First-principles data

Task: estimate the r2SCAN+rVV10 result for an otherwise bare anatase TiO2(101) slab carrying 7.8 adsorbed HBr per nm² (1.16 nm² supercell) (remark: a rebuilt layer, which a real surface needn't reach; from a provisional projection).
Answer: ICOHP_avg,before of retained O–Ti back bonds for surface O that ends up bonded to 1 added H -5.92 eV and post-modification mean ICOHP of surviving back bonds to Ti at surface O bonded to 1 added H -3.97 eV